Task: estimate the r²SCAN result for a neutral Sr vacancy in Sr2SnO4 (Cmce) (Sr-rich).
Answer: formation energy E_f 9.33 eV

Q: What does r2SCAN+rVV10 give for a neutral Zn vacancy in stannite Cu2ZnSiTe4 (I-42m) (Zn-rich)?
A: The formation energy E_f is 0.99 eV.

Task: estimate the r²SCAN result for a neutral Ga vacancy in FeGaGe (Fddd) (Ga-rich).
Answer: formation energy E_f 1.39 eV

Q: What does r²SCAN give for a neutral Si vacancy in SiP2O7 (P63/m) (Si-rich)?
A: The formation energy E_f is 17.10 eV.

Task: estimate the r²SCAN result for neutral V(N) in Ba₃Al₂N₄ (Pnna) (lattice site 8e, (x, y, z) = (0.04, 0.1, 0.67), at the N-rich chemical potential).
Answer: formation energy E_f 3.41 eV

Q: What does r²SCAN give for a neutral Si vacancy in diopside (CaMgSi2O6) (C2/c) (Si-rich)?
A: The formation energy E_f is 12.03 eV.

Task: estimate the r²SCAN result for neutral V(Mn) in MnSn₂ (I4/mcm) (μ_Mn at the Mn-rich limit).
Answer: formation energy E_f 0.77 eV

Q: What does r²SCAN give for a neutral Ti vacancy in Y4TiSi2O9F6 (Cmcm) (Ti-rich)?
A: The formation energy E_f is 15.31 eV.